Within r2SCAN meta-GGA, In2Al5P5Sb2 (space group R3m) (+3% uniaxial strain along [11-20], other dimensions held) is found to have a strain energy per atom of 8.435 meV per atom and an applied uniaxial stress (σ > 0 for tension) of 3.617 GPa.

Within MACE-MPA-0 (machine-learned potential), Ta2VO6 (space group P42/mnm) (+1% biaxial strain in the (100) plane) (remark: not the ground state) is found to have a strain energy per atom of 1.720 meV per atom and a ⟨σ_∥⟩ (tension positive) of 2.327 GPa.

ZnCdHg4S2Se4 (space group Cm, no. 8) (+3% biaxial strain parallel to (100)) was studied in r2SCAN meta-GGA, where its strain energy per atom equals 11.20 meV per atom and its ⟨σ_∥⟩ (tension positive) equals 2.220 GPa.

ordered Sc3Te0.5Se0.5 (space group Amm2, no. 38) (+1% biaxial strain parallel to (001)) was studied in DFT (PBEsol), where its strain energy per atom equals 2.181 meV per atom and its ⟨σ_∥⟩ (tension positive) equals 1.486 GPa.

Within PET-OMat-S+D3(BJ) (machine-learned potential), ordered Ta0.25Nb0.75As0.5P0.5 (space group Cm, no. 8) (+2.25% biaxial strain parallel to (001)) is found to have a strain energy per atom of 14.53 meV per atom and a ⟨σ_∥⟩ (tension positive) of 6.111 GPa.

triiron boride (Fe3B) (space group Pnma, no. 62) (+0.5% uniaxial deformation along [001]) was studied in HSE06 hybrid DFT (remark: doubtful), where its strain energy per atom equals 0.292 meV per atom and its applied uniaxial stress (σ > 0 for tension) equals 0.989 GPa.

Ga6AlAs6Sb (space group R3m) (+1.5% biaxial strain in the (11-20) plane) was studied in DFT (PBEsol), where its strain energy per atom equals 4.128 meV per atom and its ⟨σ_∥⟩ (tension positive) equals 1.991 GPa.

1T-palladium diselenide (+2.4% axial strain along [0001] at fixed cross-section) was studied in MACE-MPA-0 (machine-learned potential), where its strain energy per atom equals 1.441 meV per atom and its applied uniaxial stress (σ > 0 for tension) equals 0.804 GPa.

Hf2Ir2Co2GaAl (space group P-4m2) (-2.4% biaxial strain in the (001) plane, other dimensions held) was studied in DFT (PBEsol) (remark: doubtful), where its strain energy per atom equals 24.99 meV per atom.

Within DFT (PBEsol), MgScAlTe4 (space group I-4, no. 82) (-0.5% uniaxial deformation along [110]) is found to have a strain energy per atom of 0.088 meV per atom and an applied uniaxial stress (σ > 0 for tension) of -0.162 GPa.

Within Tersoff (force field), ordered Si0.125Ge0.875 (space group P-4m2, no. 115) (+3% axial strain along [001] at fixed cross-section) is found to have a strain energy per atom of 8.393 meV per atom and an applied uniaxial stress (σ > 0 for tension) of 3.958 GPa.

Within GFN1-xTB (tight binding), Al6AsP5 (space group Cm, no. 8) (-1% uniaxial deformation along [001]) is found to have a strain energy per atom of 0.656 meV per atom and an applied uniaxial stress (σ > 0 for tension) of -0.982 GPa.